DFT results

When a freestanding sheet of HfS2Cl2 is calculated with DFT (LDA), the ionization energy is 6.2 eV.

When HfGeO4 (100) in P-421m, no. 113 (6.9-Å-thick slab) is calculated with DFT (LDA), the ionization energy is 7.7 eV.

We ran hybrid DFT (HSE06) on BaCuPS4 (100) in I-4, no. 82 (16.9-Å-thick slab) and found that its ionization energy is 5.7 eV.

When BaSn2O3 (001) in Imma, no. 74 (15.4-Å-thick slab) is calculated with DFT (r2SCAN), the ionization energy is 4.5 eV.

We ran DFT (PBEsol) on KMnO4 (001) in Pnma, no. 62 (7.4-Å-thick slab) and found that its ionization energy is 7.7 eV.

When Li3AlGa2O6 (010) in Cm, no. 8 (9.2-Å-thick slab) is calculated with DFT (PBEsol), the ionization energy is 6.1 eV.

We ran DFT (PBEsol) on ordered Ge0.4Si0.6 (100) in C2/c, no. 15 (H-capped slab of thickness 8.7 Å) and found that its ionization energy is 5.0 eV.

When AlB5N6 (100) in C2, no. 5 (11.9-Å-thick slab) is calculated with hybrid DFT (HSE06), the ionization energy is 7.7 eV.